Formula & Symmetry & System & Method & Result \\
\hline
CaLaSi$_{2}$ & - & slab cut parallel to the (001) plane, ca. 13 Å thick, in the ordered crystal's own setting, outermost Si sites occupied by Ga & HSE06 hybrid DFT & electronic DOS in a window of about ±0.2 eV centered on the Fermi energy 0.514 states/eV per atom \\
Ti$_{6}$In$_{2}$N & - & slab cut parallel to the (111) plane, ca. 10 Å thick, in the ordered crystal's own setting, outermost In sites occupied by Fe & DFT-LDA & electronic DOS in a window of about ±0.2 eV centered on the Fermi energy 1.426 states/eV per atom; spin polarization P close to the Fermi level 3.47 %; highest spin moment of any atom 0.195 μ_B \\
tetragonal MnCo$_{4}$Al$_{5}$ & P4/mmm & (110) face, 8.0-Å-thick slab & r2SCAN meta-GGA & electronic DOS in a window of about ±0.2 eV centered on the Fermi energy 0.408 states/eV per atom; spin polarization P close to the Fermi level -16.78 %; highest spin moment of any atom 3.829 μ_B \\
rhombohedral Sc$_{5}$C & R-3m & (11-20) face, 6.5-Å-thick slab & GGA-PBEsol & electronic DOS in a window of about ±0.2 eV centered on the Fermi energy 1.501 states/eV per atom \\